{"compound": "monoclinic V3Mn2Mg10O15", "space_group": "Cm", "method": "r2SCAN+U", "shear elastic modulus [GPa]": 117, "Young's modulus E [GPa]": 286}
{"compound": "rhombohedral RhFe3Sc2", "space_group": "R-3m", "method": "r²SCAN", "density [g/cm3]": 6.53, "formation energy with respect to competing phases [meV/atom]": 48, "crystal binding energy relative to isolated atoms [eV atom⁻¹]": 4.98, "density of states at the Fermi level [per eV per atom]": 0.41}
{"compound": "monoclinic AlMn3Ti2", "space_group": "C2/m", "system": "(2 2 -1) face", "method": "r²SCAN", "surface energy [J m⁻²]": 1.98}
{"compound": "cubic GaRuMnTi", "space_group": "F-43m", "method": "r2SCAN+rVV10", "shear elastic modulus [GPa]": 55, "Young's modulus E [GPa]": 147}
{"compound": "tetragonal Ti2NiLa2Ca2N6", "space_group": "I4/mmm", "method": "r²SCAN", "density [g/cm3]": 5.14, "formation energy with respect to competing phases [meV/atom]": 26, "crystal binding energy relative to isolated atoms [eV atom⁻¹]": 5.68, "density of states at the Fermi level [per eV per atom]": 0.22}
{"compound": "monoclinic Y2SbO5", "space_group": "C2", "method": "r2SCAN+rVV10", "heat of formation [eV atom⁻¹]": -2.96}
{"compound": "tetragonal MnNH", "space_group": "P4/nmm", "method": "r2SCAN+rVV10", "calculated band-gap energy [eV]": 1.09}
{"compound": "K7Ti7SbTe13", "space_group": "P1", "method": "r²SCAN", "heat of formation [eV atom⁻¹]": -0.99}
{"compound": "orthorhombic iron(III) oxide bromide (FeOBr)", "space_group": "Pmmn", "method": "r2SCAN+U+rVV10", "energy gain ΔE of the lowest spin order identified, collinear or noncollinear, vs. the candidate's own order [meV per magnetic atom]": 5.0, "energy gain of noncollinear order at fixed geometry [meV per magnetic atom]": 0.0, "stabilisation energy of non-collinear magnetic order with respect to the lowest-energy collinear order [meV per magnetic atom]": 0.0, "noncoplanar stabilization energy relative to the most stable coplanar or collinear spin configuration [meV per magnetic atom]": 0.0, "EFM − E_min (minimum over collinear and non-collinear orders) [meV per magnetic atom]": 112, "μ₀M (noncollinearity allowed) [T]": 0.00}
{"compound": "cubic Hg2GeSe4", "space_group": "Fd-3m", "method": "r2SCAN+rVV10", "density [g/cm3]": 7.38, "formation energy with respect to competing phases [meV/atom]": 217, "crystal binding energy relative to isolated atoms [eV atom⁻¹]": 2.41, "density of states at the Fermi level [per eV per atom]": 0.50, "experiment": "Hg2GeSe4 (low-temperature tetragonal, I-4): density = 7.241 g/cm³ (150 K, calculated from lattice parameters, X-ray)"}
{"compound": "hexagonal Ir2SiO6", "space_group": "P63/mcm", "method": "r²SCAN", "heat of formation [eV atom⁻¹]": -1.25}
{"compound": "orthorhombic Sn4Ba3Ge2", "space_group": "Pnma", "method": "r²SCAN", "density [g/cm3]": 5.38, "formation energy with respect to competing phases [meV/atom]": 64, "crystal binding energy relative to isolated atoms [eV atom⁻¹]": 3.60}
{"compound": "Cr2Ge", "space_group": "P-3m1", "system": "double counting: fixed, kelvin: 600", "method": "PBEsol+DMFT at 600 K with a fixed double counting, paramagnetic", "charge gap of the paramagnetic DMFT solution [eV]": 0.0, "largest dynamically screened local magnetic moment along a single axis in the paramagnetic phase (DMFT) [Bohr magnetons]": 3.70, "max. local √⟨m_z²⟩ (DMFT) [Bohr magnetons]": 3.94}
{"compound": "triclinic WSc2MgO4N2", "space_group": "P1", "method": "HSE06", "calculated band-gap energy [eV]": 4.09}
{"compound": "Al(IO3)F2", "space_group": "P63", "method": "HSE06", "calculated band-gap energy [eV]": 4.30}
{"compound": "tetragonal CoCrErSi2", "space_group": "P4/mmm", "method": "r²SCAN", "heat of formation [eV atom⁻¹]": -0.66}